Simulation summary

- Mg2Cd2ZnSe5 in Imm2, on the lattice of Mg2Cd2ZnS5: HSE06 strong optical absorption onset E_onset at 10 μm⁻¹ 4.165 eV, power reflection coefficient at 589 nm 16.82 %, optical constant n at 589 nm 2.391, k at 589 nm 0.000, optical constant n at 193 nm 3.006, k at 193 nm 1.853
- S5Sn6 in C2/m: PBEsol average DOS within approximately ±0.4 eV of the Fermi level 0.307 states/eV per atom